Calculated properties

At the r2SCAN level, monoclinic KNaTl2O2 (Cm) shows a mean atomic volume of 22 Å³ per atom.